Calculated properties

At the HSE06 level, an O vacancy (V_O) in B-Ta2O5 (at (0.11, 0.45, 0.97), Wyckoff 8f) (remark: further charges may be stable) shows a (+2/+1) defect level above the top of the valence band of 4.00 eV, a (+2/+1) defect level below the bottom of the conduction band of 0.70 eV, a (+1/0) defect level above the top of the valence band of 4.34 eV and a (+1/0) defect level below the bottom of the conduction band of 0.36 eV.
According to r²SCAN+rVV10 with HSE06 band edges, Te at the Sb position (Te_Sb) in InSbS3 [Pnma, #62] has a (+1/0) defect level above the top of the valence band of 1.42 eV, a (+1/0) defect level below the bottom of the conduction band of 0.71 eV, a (0/-1) defect level above the top of the valence band of 1.45 eV and a (0/-1) defect level below the bottom of the conduction band of 0.68 eV.
At the HSE06 level, F at the O position (F_O) in orthorhombic BaSiO3 (4a (0.24, 0.61, 0.83)) shows a (+1/-1) defect level above the top of the valence band of 4.71 eV and a (+1/-1) defect level below the bottom of the conduction band of 1.68 eV.
At the r²SCAN+rVV10 with HSE06 band edges level, a Te vacancy (V_Te) in Ag2In2TeSe3 [C2, #5] (remark: further charges may be stable) shows a (+2/0) defect level above the top of the valence band of 0.15 eV, a (+2/0) defect level below the bottom of the conduction band of 0.78 eV, a (0/-1) defect level above the top of the valence band of 0.89 eV and a (0/-1) defect level below the bottom of the conduction band of 0.04 eV.
At the r²SCAN with HSE06 band edges level, C on O's site in AgIn(SO4)2 [C2/m] (site 4i at 0.25 0 0.44) shows a (-1/-2) defect level above the top of the valence band of 3.27 eV and a (-1/-2) defect level below the bottom of the conduction band of 1.04 eV.
According to DD-RSH-CAM, In at the Cd position (In_Cd) in Ag2CdGeTe2Se2 [C2, #5] has a (+1/0) defect level above the top of the valence band of 1.00 eV and a (+1/0) defect level below the bottom of the conduction band of 0.01 eV.
At the PBE0 level, Ge on La's site next to Hf on La's site in hexagonal La2O3 [P-3m1] (remark: the host may rearrange around Ge_La–Hf_La(0); the host may rearrange around Ge_La–Hf_La(-2)) shows a (0/-2) defect level above the top of the valence band of 4.75 eV.
At the HSE06 level, an Ag vacancy (V_Ag) in chalcopyrite AgGaSe2 shows a (0/-1) defect level above the top of the valence band of 0.05 eV and a (0/-1) defect level below the bottom of the conduction band of 1.35 eV.
According to r²SCAN with HSE06 band edges, a Co interstitial (Co_i) in CoSbS3 [Pnma, #62] (remark: further charges may be stable) has a (+2/+1) defect level above the top of the valence band of 0.33 eV and a (+2/+1) defect level below the bottom of the conduction band of 0.73 eV.
According to r²SCAN with HSE06 band edges, Co at the Si position (Co_Si) in zinc-blende SiC has a (+1/0) defect level above the top of the valence band of 1.42 eV, a (+1/0) defect level below the bottom of the conduction band of 0.81 eV, a (0/-1) defect level above the top of the valence band of 1.84 eV and a (0/-1) defect level below the bottom of the conduction band of 0.39 eV.
According to HSE06, I on Te's site in SrCuTeF [P4/nmm] has a (+1/-1) defect level above the top of the valence band of 1.92 eV and a (+1/-1) defect level below the bottom of the conduction band of 0.63 eV.
At the r²SCAN with HSE06 band edges level, an Au vacancy (V_Au) in ZrAuIn [F-43m, #216] shows a (0/-1) defect level above the top of the valence band of 0.05 eV and a (0/-1) defect level below the bottom of the conduction band of 0.63 eV.